{"compound": "Fr3K2AgSb2", "space_group": "R-3m, No. 166", "method": "r²SCAN+rVV10", "electron DOS effective mass [m_0]": 0.17, "effective conduction band density of states (300 K) [cm^-3]": 1.8e+18, "energy separation to the next conduction band [eV]": 0.90, "hole effective mass [m_0]": 1.5, "mh* (DOS) [m_0]": 6.8, "effective density of states in the valence band at 300 K [cm^-3]": 4.5e+20}
{"compound": "KNaAmNbO5", "space_group": "P4/nmm, No. 129", "method": "r2SCAN", "unsigned on-site spin magnetic moment (Am, w/ SOC) [μB]": 5.36}